Crystal, Space group, Method, Result, experiment
Ge₂O₇Sc₂, P2₁/c, r²SCAN, volumetric mass density 4.22 g/cm^3; energy relative to the most stable decomposition products 79 meV atom⁻¹; atomization energy per atom 5.94 eV atom⁻¹, -
Ruddlesden–Popper O₁₀Sr₄V₃, -, r2SCAN+U, rigidity modulus 93 GPa; tensile modulus 234 GPa, -
C14 Laves phase ThMn2, P63/mmc, r²SCAN, volume 20.4 Å3/atom, -
BNb₅Si₃, P6₃/mcm, r²SCAN, "fraction of the positive contribution to thermal expansion canceled by modes with negative Grüneisen parameters at 300 K (r2SCAN) 0.00 %; αV/3 at 300 K (r2SCAN, full QHA) 6.6 10⁻⁶/K; thermally induced film stress on silicon per unit temperature difference (from the r2SCAN expansion coefficient) 1.67 MPa/K", -
BiGaPb, I4mm, "HSE06, intrinsic part, bands filled at 300 K", "σSH (HSE06) 846 ħ/e S/cm; σSH (HSE06, spin ∥ spin current) 168 ħ/e S/cm", -
sodalite-type Al₆Ca₄O₁₃, -, Boltzmann equation in the hybrid HSE06, average fractional linewidth Γ/ω at T = 300 K from the HSE06 phonon BTE 1.32 %, -
MgAl2O4 spinel, Fd-3m, "r2SCAN+rVV10, from the elastic constants", compressional wave speed in the polycrystal 9.80 km/s; polycrystalline transverse sound velocity 5.44 km/s; Debye characteristic temperature from elastic data 843 K, "longitudinal speed of sound = 9.93 km/s (spinel, isotropic polycrystalline average), transverse speed of sound = 5.522 km/s (spinel, single crystal, 298 K, natural spinel disordered by heat treatment, isotropic average from single-crystal elastic constants, resonant ultrasound), Debye temperature = 862 K (300 K, from elastic constants, derived from measured elastic moduli at T)"
Zn2Sn2Sb3P, C2, r2SCAN+rVV10, "κL along a at 300 K (BTE, r2SCAN) 10.18 W/(m·K); b-axis lattice thermal conductivity at 300 K from the Boltzmann transport equation with r2SCAN 10.95 W/(m·K); κph ∥ c (300 K, BTE, r2SCAN) 10.40 W/(m·K); κ-weighted median phonon MFP (r2SCAN, BTE, 300 K) 183.9 nm; Tr(κL)/3 of the isotopically pure material at 300 K (BTE, r2SCAN functional) 10.83 W/(m·K); r2SCAN BTE 4ph share of heat-carrying phonon scattering at T = 300 K 13.0 %", -
PtS2, R-3m, TASK, computed difference between the minimum direct gap and the fundamental gap with the TASK functional 0.20 eV, -
AlCu₄Pr(100) slab, Cmmm, r²SCAN, electron work function 3.82 eV, -
Ag₂GeS₄Sr, I222, "AMSET without the carriers' screening of phonons (r2SCAN's bands fitted to HSE06's, with spin-orbit coupling)", "relative contribution of polar optical phonons to hole scattering in the pure crystal at 300 K 99 %; p-type power factor anisotropy at 300 K (AMSET, best-axis peak over worst-axis value at the same doping) 2.5; maximum p-type power factor along the best axis at 300 K from AMSET 2.5 μW/(cm K²); AMSET electrical conductivity at 300 K for a hole concentration of 10¹⁹ cm⁻³ 40 S/cm; μh (p = 10¹⁹ cm⁻³, 300 K, AMSET) 25 cm²/Vs", -
InNd₄Te₃(100) slab, I4/mmm, r²SCAN, surface energy 0.52 J/m², -